We ran r2SCAN on the (001) surface of CoGaAl2 (Cmcm) (ending in Al over CoGa) and found that its outer atoms move out from slab middle (Al) is -0.07 Å. We ran r2SCAN+rVV10 on AsCsMn (#129) and found that its magnetic moment is 0.00 μB per atom. When an As4Sr3(100) slab (#43) (terminated by 2 As over 3 Sr, from the bulk band edges) is calculated with HSE06, the electron affinity is 2.99 eV. When an arsenic-on-aluminum antisite defect in Al2As4Ca3 (#15) (growth conditions giving the lowest defect formation energy) is calculated with r2SCAN with HSE06 band edges (remark: further charges may be stable), the formation energy with Fermi level in mid gap is 1.19 eV.